1. Hf2Zr2TiN5 (space group I4mm), Zr_Hf^{0} defect (site 1 of 2), calculated in a cell of 50 atoms: PBEsol density of states N(E) averaged over approximately E_F ± 0.4 eV 0.357 states/eV per atom
2. MgYAuAg (space group F-43m): PBEsol second-order elastic constant C44 22.78 GPa, Poisson's ratio ν_H in the Hill approximation 0.387, polycrystalline longitudinal sound velocity 3.621 km/s, aggregate shear-wave velocity V_S 1.556 km/s, θ_D from elastic constants 192.4 K